Computed values

formula & symmetry & system & method & result \\
\hline
ordered Mg0.75Zn0.25O & Pm-3m & - & QSGW & calculated minimum vertical band gap 7.247 eV \\
MgZnSi & F-43m & on the lattice of MgZnGa & r2SCAN & mean distance to the closest neighbouring atom 2.634 Å; ⟨dNN⟩ (Si site, 4-fold coordination) 2.634 Å \\